Q: What does LAK on r2SCAN geometries give for an O atom (bonded to 1 In, 1 Ga and 2 Zn; 3.93 Å from the defect) at interstitial H (charge -1; as a hydroxyl; nearest metals Ga at 2.3 Å, Zn at 2.4 Å, In at 2.7 Å, Zn at 2.8 Å and In at 2.9 Å) in amorphous In-Ga-Zn-O (In:Ga:Zn = 5:1:3) (remark: such values missed their lab check; a learned potential made the glass; it may ionize in a larger cell; metals trap two of the electrons, and in HSE06 such forms are almost never as stable as charge +1; includes a lasting rearrangement of the glass)?
A: The C_Q(¹⁷O) is -1.46 MHz.

Task: estimate the HSE06 ΔSCF on r2SCAN+rVV10 geometries result for a C atom (in C4H13N2Si; bonded to 3 H and N; C-N 1.50 Å; one of 2 alike) of the adsorbed product of the step O-H* + SiH(NMe2)3 → O-SiH(NMe2)2* + HNMe2 on chlorinated α-phase Al<sub>2</sub>O<sub>3</sub>(0001) bearing 5.1 terminal chlorine (Cl) and 5.1 bridging OH groups per nm² (at a coverage of 0.73/nm²) (remark: not checked against measurements; the product may have lower forms).
Answer: ΔBE(C 1s) vs. C bonded to 3 H and N in SiH(NMe2)3(g) 1.42 eV